r2SCAN run on In-Ga-Zn oxide (amorphous, 1:3:6 metal atomic ratio), O atom (bonded to 1 Ga and 2 Zn; to 1 In, 1 Ga and 2 Zn without the defect; 2.65 Å from the defect) at interstitial H (charge -1; as a hydroxyl; nearest metals Zn at 2.4 Å, Zn at 2.4 Å, Zn at 2.6 Å, Zn at 2.7 Å and In at 2.7 Å) (remark: such values missed their lab check; a learned potential made the glass; it may ionize in a larger cell; metals trap two of the electrons, and in HSE06 such forms are almost never as stable as charge +1) finished: ¹⁷O quadrupolar coupling constant C_Q = 3.09 MHz, electric field gradient asymmetry parameter = 0.12
HSE06 run on V_O centre in the near-interface region of Al2O3 on cation-terminated In0.5Ga0.5As(001), 5.8 Å into the amorphous Al2O3 from interface 2, the lower cation-terminated (001) face of In0.5Ga0.5As against Al2O3, at a site bonded to 3 Al (remark: one site in one model; a metastable level; not converged with the cell's size; this method missed its lab check; includes rebonding) finished: ΔQ between the relaxed geometries of charge states +1 and 0 = 7.4 amu^½ Å
HSE06 run on oxygen vacancy near the a-ZrO2/a-Al2O3 interface, site with 2 Al and 1 Zr neighbors in amorphous Al2O3, 0.9 Å away from interface 1 (remark: one site in one model; includes a wider rearrangement of the stack; not converged with the cell's size; a lower structure may be missing; this method missed its lab check) finished: defect effective U parameter centered on charge state +1 = -0.89 eV
ωB97M-V//ωB97X-D3(BJ) run on gaseous InF(NH2)2, name: diamidofluoroindium finished: In 5s contribution to the orbital occupied by the extra electron at the optimized anion geometry = 34 %, In 5p contribution to the orbital occupied by the extra electron at the optimized anion geometry = 28 %, N 2p contribution to the orbital occupied by the extra electron at the optimized anion geometry = 20 %, F 2p contribution to the orbital occupied by the extra electron at the optimized anion geometry = 4 %, proportion of the added electron's orbital lying outside the occupied shells of the free atoms at the optimized anion geometry = 9 %, r.m.s. radius of the attached electron's orbital in the geometry-optimised anion = 2.1 angstrom
r2SCAN+rVV10 run on oxygen vacancy near the a-Al2O3/a-InGa3Zn2O8 interface, 1.3 Å into the amorphous Al2O3 from interface 2, total charge 0, reaction: the O vacancy + H2 → 2 H on its cations (remark: one path at one site in one model; not checked against measurements) finished: relative energy of the initial state (zero: separated neutral site and H2 gas molecule) = 0.92 eV, ETS − E(site⁰) − E(H2, gas) = 1.12 eV, energy of the final state with respect to the neutral site plus free H2 = -0.43 eV
harmonic transition-state theory on rev-vdW-DF2 run on the reaction SiCl2N(CH3)2* → N(CH3)2* + SiCl2* on Si-terminated TiSi(210) (axes b < c < a) (remark: this method missed its lab check on barriers) finished: log10(kf/s⁻¹) at 200 °C = 6.4, log10(kf/s⁻¹) at 300 °C = 7.7, log10(kf/s⁻¹) at 400 °C = 8.6, log₁₀(k_−1/s⁻¹), reverse step, per site with θ = 1 for each reacting adsorbate, T = 300 °C = 10.2
HSE06-D3//r2SCAN+rVV10 run on SiH3(NMe2) adsorbed on α-cristobalite SiO2(101) with 4.9 Si-CH3 per nm², not dissociated, surface concentration 0.61E14 cm-2 (remark: not checked against measurements) finished: adsorption energy (negative if bound) = -0.39 eV
CCSD(T)//ωB97X-D3(BJ) run on gas-phase dissociative electron attachment e⁻ + Ta(NEt)H3 → Ta(NEt)H2 + H⁻ (remark: not checked against measurements) finished: Eth (thermochemical, 0 K) = 2.71 eV
r2SCAN run on Dy2O3 (Ia-3), B on O's site finished: distance between B and its nearest neighbor O in the +5 charge state = 1.49 angstrom, magnitude of the B displacement from its lattice site for defect charge +5 = 2.68 angstrom, distance between B and its nearest neighbor O in the +4 charge state = 1.49 angstrom, magnitude of the B displacement from its lattice site for defect charge +4 = 2.77 angstrom, distance between B and its nearest neighbor O in the +2 charge state = 1.40 angstrom, magnitude of the B displacement from its lattice site for defect charge +2 = 2.33 angstrom
r2SCAN+rVV10 on rev-vdW-DF2 geometries run on bare (110)-oriented molybdenum surface, ordered monolayer of the carboxylic acid C13H23F3O2 (R-COOH → RCOO* + ½ H2, R = 12,12,12-trifluorododecyl), coverage 4.77 molecules nm⁻², 1 per surface cell (remark: this kind of calculation missed its lab check; such changes were mostly too negative; a carboxylate has bent over, and binds through its carbon too) finished: work function change upon coating = 0.51 eV
ωB97M-V//ωB97X-D3(BJ) run on dissociation of InClI⁻ into InI⁻ and Cl in the gas phase (remark: not checked against measurements) finished: dissociation energy (T = 0 K) = 4.66 eV
HSE06 run on monoclinic zirconium oxide (P21/c, no. 14), carbon at an interstitial site (C_{i}), charge -1, spin 1/2, about C1 symmetry, nucleus: O with 4 Zr at 2.13 to 2.34 Å, 2.62 Å from the atom with the most spin (remark: this charge is never the stable one) finished: ¹⁷O HFC principal value Aii (lowest in magnitude) = -1.89 MHz, ¹⁷O A-tensor eigenvalue of intermediate magnitude = -2.06 MHz, largest-magnitude principal value of the ¹⁷O hyperfine tensor = -10.9 MHz, core contribution to the ¹⁷O Fermi contact term = 2.00 MHz
r2SCAN + transition-state theory with r2SCAN vibrations run on cubic CaAl2 (Fd-3m, no. 227), aluminum vacancy defect (Vac_{Al}) (remark: this method missed its lab check on diffusion in compounds) finished: base-10 logarithm of the defect diffusivity in cm²/s at 300 °C = -9.5
ωB97X-D3(BJ) run on gaseous FeCl(CO)⁺, quintet, cation of: carbonylchloroiron finished: Hirshfeld partial charge on iron = 0.74 e, Hirshfeld partial charge on chlorine = -0.07 e, sum of Hirshfeld atomic charges over the CO ligand = 0.33 e, Fe Hirshfeld spin population = 3.69, Cl Hirshfeld spin population = 0.26, sum of Hirshfeld spin populations on C and O of the carbonyl ligand = 0.05
PBE0-D3(BJ)//ωB97X-D3(BJ) run on gaseous AlMe2(SiH3), name: dimethyl(silyl)aluminium (remark: not checked against measurements) finished: first vertical ionization energy = 8.99 eV, adiabatic ionization energy (AIE) = 8.19 eV, electron affinity E(optimized neutral) − E(optimized anion) = 0.53 eV, anion VDE = 1.22 eV
r2SCAN-D4//ωB97X-D3(BJ) run on the gas-phase dissociation ZnBr2 → ZnBr + Br (remark: not checked against measurements) finished: BDE at 0 K = 3.83 eV